First-principles data

PW91 gives a sheet of Bi₃SbS₆ (remark: doubtful) an electron affinity of 5.23 eV.